First-principles data

Formula & Symmetry & Functional & Result \\
\hline
HgS & Pnma & DFT (r2SCAN) & magnetization M 0.00 μB per atom \\
CuAl$_4$BSe$_8$ & F$\bar{4}$3m & DFT (r2SCAN) & pressure coefficient of the highest zone-center phonon frequency 6.35 cm⁻¹ per GPa; mode Grüneisen parameter γ$_i$ for the highest zone-centre optical mode 1.16; pressure derivative of the highest Raman-active phonon frequency 6.35 cm⁻¹ per GPa; minimum Grüneisen parameter of zone-center modes above 50 cm⁻¹ 0.27; B (hydrostatic compression) 80 GPa; highest Γ-point phonon frequency without LO–TO splitting 438 cm-1 \\